Calculations on a surface Ni atom (bonded to 4 Si, and to F of the adsorbate; 0.1 Å above the adsorbate-free surface's top heavy atom) beside intact adsorbed WF6 on bare Pnma-NiSi(010) (shortest cell edge along b) (surface coverage 0.89 nm⁻²) with RPBE ΔSCF on r2SCAN+rVV10 geometries (remark: its lab check passed, but had no case like this; the thin slab distorts; the surface is metastable, as it has a lower form; partly dissociated, with a bond stretched by over 18%; at best metastable, as a reacted form is lower) yield a Ni 2p3/2 binding energy shift relative to the substrate peak of -1.01 eV.